DFT results

HISS gives N-decorated O vacancy near the interface of amorphous HfO2 on amorphous SiO2 (1.5 angstroms inside the SiO2 (amorphous) from interface 1) (remark: one site in one model; a metastable level in HSE06; the same calculation in HSE06 missed its lab check) a (+1/0) charge transition level above the VBM of amorphous HfO2 of 2.58 eV and a (0/-1) charge transition level above the VBM of amorphous HfO2 of 2.16 eV.